First-principles data

* hydrogenated amorphous silicon carbonitride (a-SiCN:H, 39 at.% H, Si36N22C28H54 cell), one Xe atom, transition state at the bottleneck of one simulation cell, in a ring of 12 Si, 5 C and 7 N atoms, centered 1.47 Å from the nearest atom of the unperturbed glass, shortest contact Xe–H 2.54 Å: r2SCAN+rVV10 (remark: the glass is a bond-switching model) Bader charge of Xe 0.04 e, largest displacement of an atom of the glass 1.54 Å, strain energy of the glass 1.92 eV
* a 3-atom Cu cluster on Si(111), with one CH3 on each top Si atom, lowest heaped or upright form: r2SCAN+rVV10 (remark: may include a change of the surface itself) shortest Cu-Cu distance within the cluster 2.27 Å, shortest distance to a surface H atom 1.88 Å, net Bader charge on the cluster 0.00 e, net Hirshfeld spin moment on the cluster 0.9 μB, adhesion energy against the free cluster frozen in this shape (positive if bound) 1.01 eV
* methylated amorphous SiO2 with 2.8 Si-CH3/nm² and 1.4 OH/nm² (model of SiOCH), reaction CF3COOH → O2CCF3* + H* (opening one of the surface's Si-O bonds), surface cell area 1.45 nm², p = 10 Pa: transition-state theory on rev-vdW-DF2//r2SCAN+rVV10 (remark: this method missed its lab check on sticking probabilities; one patch of a glass that a learned potential made; the slab may have a lower form; with estimated vibrations) log10 of the rate constant of the reaction from the adsorbed state in s⁻¹ (250 °C) -2.7
* Mo vacancy on Al-terminated A15 Mo3Al(111), ideal bulk truncation, energetically most favorable termination: RPBE (remark: the same calculation in r2SCAN missed its lab check on pure metals' adatoms; its lowest form is Al vacancy plus 2 × Al on Mo's site plus Mo on Al's site; a lower path may exist; uses lower magnetic states in which it wasn't relaxed; this ideal face wouldn't be stable in equilibrium) migration barrier 2.64 eV, migration barrier counted from the lowest metastable state on its path 1.92 eV
* anatase TiO2 with 2 B for Ti and 1 O vacancy in 16 formula units, lowest arrangement found, stress-free, space group P-1, the ideal anatase cell's axes a ≤ b: r2SCAN+rVV10 (remark: this method missed its lab check) soft-mode frequency along a 272 cm-1, soft-mode frequency along b 216 cm-1, soft-mode frequency along c 316 cm-1, soft-mode share of the ionic permittivity along a 0.10, soft-mode share of the ionic permittivity along b 0.22, soft-mode share of the ionic permittivity along c 0.14
* the reaction Zr(N(CH3)2)4* → Zr(CH3NCH2)(N(CH3)2)3* + H* on Si-terminated ZrSi2(021) (axes c < a < b): optB88-vdW//rev-vdW-DF2 (remark: this method puts whole depositions too far uphill) reaction energy (each species adsorbed separately) -0.71 eV
* Ru(0001) with a quarter monolayer of S: RPBE (remark: the added element's arrangement is assumed) work function 5.04 eV
* formation of [Ru(C6H5N3)(H2O)5]²⁺ from [Ru(H2O)6]²⁺ and C6H5N3 in aqueous solution with release of H2O, ligand, in any protonation state: benzotriazole: r2SCAN-D4/SMD//B3LYP-D4 with 12 explicit outer waters (remark: the same calculation in ωB97M-V/SMD missed its lab check; the method's mean absolute error on like measurements is 1.9 log units; a structure keeps a stray imaginary mode) log10 of the binding constant at 25 °C 12.7
* a-In-Zn-O (cation ratio In:Zn = 1:2), In atom (with a share of the trapped electrons; neighbours O at 2.18, 2.20, 2.28 and 2.43 Å; nearest metal Zn at 2.93 Å; 1.95 Å from the defect) at an O vacancy (charge 0; the missing O was bonded to 1 In and 3 Zn; nearest metals In at 1.9 Å, Zn at 2.0 Å, Zn at 2.5 Å, Zn at 2.6 Å and Zn at 3.3 Å): LAK on r2SCAN geometries (remark: such values missed their lab check, which had only other elements; a learned potential made the glass; the structure isn't a minimum in HSE06; includes a lasting rearrangement of the glass) quadrupole coupling C_Q of ¹¹⁵In -271 MHz, field-gradient asymmetry η 0.74
* a-In-Ga-O (cation ratio In:Ga = 1:5), O atom (bonded to 3 Ga; 3.36 Å from the defect) at an O vacancy (charge 0; the missing O was bonded to 3 Ga; nearest metals Ga at 1.4 Å, Ga at 1.5 Å, Ga at 2.3 Å, Ga at 2.7 Å and Ga at 3.4 Å): r²SCAN (remark: not checked against measurements; a learned potential made the glass; includes a lasting rearrangement of the glass; with the core hole its sign may differ) initial-state O 1s binding-energy shift (relative to its element's mean in the defect-free film) -0.03 eV, initial-state O 1s binding-energy shift (relative to the same atom without the defect) -0.12 eV
* gas-phase reaction GaCpCl2 → GaCpCl + Cl: a collision-limit estimate on ωB97M-V//PBE0-D3(BJ) (remark: not checked against measurements) log10 of an upper bound on the high-pressure rate constant in s⁻¹ (200 °C) -26.8, log10 of an upper bound on the high-pressure rate constant in s⁻¹ (300 °C) -19.1, log10 of an upper bound on the high-pressure rate constant in s⁻¹ (400 °C) -13.7
* polar orthorhombic (Pca21) Hf0.5Zr0.5O2 with Y on 6.25% of the cation sites and compensating vacancies on 1.56% of the O sites, Hf15Zr15Y2O63 SQS (one configuration), (111) film, in-plane strain -3% biaxial, single domain, long axis labelled 1, polarization axis labelled 3 with its sense taken from the fluorite parent: r²SCAN (remark: not checked against measurements) elastic constant C11 407 GPa, elastic constant C22 409 GPa, elastic constant C33 404 GPa, elastic constant C23 143 GPa, elastic constant C13 148 GPa, elastic constant C12 181 GPa